Calculated properties

Formula; Symmetry; Theory; Average DOS within approximately ±0.4 eV of the Fermi level [states/eV per atom]
Ca₃Ag₂Sn₂Sb₄; P-3m1; rev-vdW-DF2; 0.207